Crystal; Case; Theory; Remark; Result
isolated slab of 8 cation layers cleaved from bulk Fm-3m fluorite CeO2 parallel to (110); 2 NH3 adsorbed on each surface per 42 Å² cell; one-shot HSE06 on r²SCAN+rVV10 orbitals and geometries; "not checked against measurements; sensitive to the arrangement of H; the k-mesh can miss a band edge"; VBM depth below the mean vacuum level of the two faces 4.78 eV
free-standing (100) slab of tetragonal (P42/nmc) Hf0.5Zr0.5O2 with 8 cation layers; 3.6 × 3.6 × 5.2 Å cell setting, Hf/Zr ordered in alternate layers, 1 O removed per 37 Å² of each surface and 2 Cl added per atom removed; r²SCAN+rVV10; "the same calculation in HSE06 missed its lab check; the k-mesh can miss a band edge"; bulk-referenced ionization potential (average of the two surfaces) 9.00 eV